First-principles data

Compound; Functional; Computed least direct gap [eV]
9R-BaSiO₃; r²SCAN; 4.58